Simulation summary

ZrGeO₄ (R3̄m), strained +3.6% in shear between [11̄00] and [0001] / DFT-PBEsol / conduction-band effective mass: 0.80 m₀